Computed values

Calculations on hexagonal strontium nickelate (P6$_{3}$/mmc) (biaxially strained by +1.6% in the (11$\bar{2}$0) plane) with PBEsol (remark: doubtful) yield a reciprocal of the direction-averaged inverse hole effective mass of 3.338 m_e.
With TM, we obtain for C$_{7}$H$_{8}$N$_{4}$S (P2$_{1}$) (at p = 2 GPa) a reciprocal of the direction-averaged inverse hole effective mass of 2.598 m_e.
With r²SCAN, we obtain for Cs$_{2}$CaSnO$_{4}$ (P1) (remark: doubtful) a reciprocal of the direction-averaged inverse hole effective mass of 6.369 m_e.
Calculations on MgGeO3 (P21/m) with optB88-vdW yield a reciprocal of the direction-averaged inverse hole effective mass of 3.464 m_e.
With LDA, we obtain for Na$_{2}$YLaO$_{4}$ (P2/m) a reciprocal of the direction-averaged inverse hole effective mass of 1.304 m_e.
With r²SCAN+rVV10, we obtain for ThZrTiO$_{6}$ (Cm) (+0.8% uniaxial strain parallel to [100]) (remark: doubtful) a reciprocal of the direction-averaged inverse hole effective mass of 1.544 m_e.
Calculations on SiH4 (C2/c) (at 2 GPa) with rev-vdW-DF2 yield a reciprocal of the direction-averaged inverse hole effective mass of 1.031 m_e.
Calculations on MgTiIrGa (F-43m) with r²SCAN yield a reciprocal of the direction-averaged inverse hole effective mass of 0.678 m_e.